Computed values

compound; space group; method; volume [Å³ per atom]
hexagonal LiNiN; P-6m2, no. 187; r²SCAN+rVV10; 12